Calculated properties

According to harmonic transition-state theory on optB88-vdW//rev-vdW-DF2, the elementary step SiH3CH3* → CH3* + SiH3* on the Si-terminated C54-TiSi2(111) slab bearing 1.7 C6H6 species per nm² (slab cell with a surface area of 1.82 nm²) (remark: the same calculation in rev-vdW-DF2 missed its lab check on clean surfaces' barriers; an adsorbed state may be short-lived) has a log₁₀ of the forward rate constant kf (s⁻¹) at 200 °C of 3.2, a log₁₀ of the forward rate constant kf (s⁻¹) at 300 °C of 4.8 and a log₁₀ of the forward rate constant kf (s⁻¹) at 400 °C of 5.9.
According to HISS, an O vacancy in the near-interface region of SiO2 on strained Si0.75Ge0.25(001) (matched to Si) (distance from interface 1 into the Si0.75Ge0.25: 0.3 Å) (remark: one site in one model; shallow levels aren't counted) has a stable charge from the valence band maximum to the conduction band minimum of Si0.75Ge0.25 of 0.00 e.
At the r²SCAN+rVV10 level, the reaction GaCl3(g) → GaCl2* + Cl* (dissociative adsorption; GaCl2 goes to the N atom and Cl to the Al atom) at two top atoms that face each other across a trough (bare Al and bare N) on clean AlN(10-10) surface (in-plane supercell area 1.23 nm²) (remark: other bonds change too) shows a transition-state Bader charge of the reacting Al atom of 2.49 e, a transition-state Bader charge of the reacting N atom of -2.23 e, a transition-state Bader charge of the reacting Ga atom of 1.63 e and a transition-state Bader charge of the reacting Cl atom of -0.85 e.
According to r²SCAN molecular dynamics, the recoil ejection of OH from the surface of rearranged form of hydroxylated hexagonal La2O3(0001), with OH (individual trajectory after a 6.239 eV surface-normal kick toward the vacuum on OH as a whole, linked to the slab by 2 O–La bonds, its O located 0.76 Å below the uppermost atom, 1.20 nm² cell at 0 K) has a ΔE_pot at 54.62 fs of 3.96 eV and a ΔE_pot at 65.12 fs of 4.20 eV.